Computed values

r²SCAN+rVV10 run on PbGeS3 (P2_1/c, no. 14) finished: G-modulus = 18 GPa, E-modulus = 44 GPa
r²SCAN+rVV10 run on HgZn4TeSe4 (I-4m2, no. 119) finished: G-modulus = 24 GPa, E-modulus = 63 GPa